orthorhombic Zn₅Ba₂Ge₃ [Ibam] by DFT-r2SCAN → mean Ba Bader volume 25.6 Å3, mean Zn Bader volume 18.0 Å3, mean Ge Bader volume 24.8 Å3